First-principles data

Mg3ZnO4 (Cmmm), -1% (001) biaxial strain by rigid-ion Morse (force field) => average volume per atom 9.3 Å^3/atom
Mo3WSi8 (Immm), +1.5% biaxial strain in the (010) plane by CHGNet 0.3.0 (machine-learned potential) => average volume per atom 13.8 Å^3/atom
BaSnS3 (Imma) by PBE => average volume per atom 26.1 Å^3/atom
4H-SnS2 (P63mc) by PBEsol+D3(BJ) => average volume per atom 21.1 Å^3/atom